First-principles data

A S-on-O substitution in cubic Sc₂O₃ (space group Ia3̄) was studied in DD-RSH-CAM, where its nearest-neighbour S–O distance, charge state +6 equals 1.48 angstrom, its S off-site displacement, q = +6 equals 1.81 angstrom, its nearest-neighbour S–O distance, charge state +4 equals 1.58 angstrom, its S off-site displacement, q = +4 equals 1.87 angstrom, its nearest-neighbour S–O distance, charge state +2 equals 1.66 angstrom and its S off-site displacement, q = +2 equals 0.81 angstrom.
Within detailed balance with unit sticking on rev-vdW-DF2, RhI3 adsorbed on Si-terminated MnP-type RhSi(011) (axes b < a < c) (remark: this method missed its lab check on binding energies) is found to have a desorption rate constant at 200 °C, log10(k/s⁻¹) of -35.7, a desorption rate constant at 300 °C, log10(k/s⁻¹) of -26.3 and a desorption rate constant at 400 °C, log10(k/s⁻¹) of -19.8.
Within r2SCAN, a Se-on-N substitution in α-GaN (charge +1) is found to have a distance between Se and its 3 nearest Ga neighbours of 2.31 angstrom, a radial force constant k_r between Se and each of its 3 nearest Ga neighbours of 9.2 eV/Å², a separation between selenium and its 4th closest neighboring gallium atom of 2.34 angstrom and a bond-stretching force constant k between Se and its 4th closest Ga atom of 8.3 eV/Å².
Within BEEF-vdW on rescaled rev-vdW-DF2 geometries, Sn in place of one Ru atom 2.1 Å below the Ru(0001) surface (remark: the same calculation in rev-vdW-DF2 missed its lab check on pure metals) is found to have an impurity formation energy E_form for Sn in place of Ru, relative to the elemental solids α-Sn and Ru of 0.70 eV and an impurity segregation energy, E(this site) − E(same site type 4.2 Å deep) of -0.02 eV.
Within r2SCAN on r2SCAN+rVV10 geometries, one Kr atom in glassy SiO₂ (at one cell's bottleneck, in a ring of 9 Si and 9 O atoms, centred 2.58 Å from the nearest atom of the undisturbed glass, closest contact Kr to O 2.84 Å) (remark: not checked against measurements; a learned potential made the glass) is found to have a permeation barrier (highest point on the lowest-barrier path through the glass, relative to the free gas) of 0.58 eV and an E_TS − E_min for diffusion (TS: highest point of the easiest path through the glass, min: lowest-energy site) of 0.68 eV.
normal O site near the interface of an amorphous SiO₂ film on amorphous InGaZnO₄ (model 2) (2.3 Å into the amorphous InGaZnO4 from interface 1, total charge +1, reaction: O-H → H on another O, sought towards the channel's middle) was studied in r2SCAN (remark: one path at one site in one model; only H's modes are counted; not checked against measurements), where its ZPE correction to the forward barrier (H) equals -0.137 eV, its change in forward barrier height due to zero-point energy, deuterated equals -0.097 eV, its ΔE_ZPE,rev (H) equals -0.144 eV, its ZPE correction to the reverse activation energy (D) equals -0.102 eV, its ZPE correction to ΔE_rxn with ordinary hydrogen (protium) equals 0.007 eV and its zero-point vibrational energy (ZPVE) correction to the energy of reaction, deuterium case equals 0.005 eV.
a 5-layer stack of H-MoTe2 in AbA BcB CaC AbA BcB stacking (sites lettered from the bottom, anions in capitals) was studied in LDA (remark: not checked against measurements), where its a (fixed at the monolayer value) equals 3.465 angstrom, its potential step (top vacuum minus bottom vacuum) equals -278.4 mV and its perpendicular 2D polarization P_⊥ (positive from bottom to top) equals -2.465 pC/m.
the gas-phase dissociative electron attachment e⁻ + CuCl(CNMe) → CuCl + CNMe⁻ (as loosely held pieces) (CNMe: methyl isocyanide) was studied in PBE0-D3(BJ)//ωB97X-D3(BJ) (remark: not checked against measurements), where its 0 K thermochemical limit for the reaction equals 2.63 eV.